DFT results

| Crystal | Symmetry | Functional | Result |
|---|---|---|---|
| DyLuNi3P3O | P4/nmm | Meep, on r²SCAN | WGP extinction ratio at 193 nm 37.6 dB; transmission of the wire grid at 193 nm 26 % |
| HgAs<sub>2</sub> | P4<sub>3</sub>2<sub>1</sub>2, tetragonal | phonons at Γ and the response to a field (r²SCAN) | AMSET input static dielectric constant ε<sub>0</sub> 17.5; polar phonon effective energy ħω_eff 9 meV |